First-principles data

hydroxylated monoclinic HfO2(001), with 7.6 bridging OH per nm², surface Hf atom (bonded to 6 O, and to Cl of the adsorbate; 1.1 Å below the adsorbate-free surface's top heavy atom) beside the adsorbed product of the step O-H* + AlMe2Cl → O-AlMeCl* + CH4, coverage 0.95 per nm²
functional: PBEsol ΔSCF on r²SCAN+rVV10 geometries
remark: its lab check passed, but had no case like this; its calibration, in a metal, may not carry over; the product may have lower forms; less sure for a transition metal in a compound
Hf 4f7/2 binding energy (referenced to the vacuum level of the adsorbate-free surface, calibrated to one measured line): 21.04 eV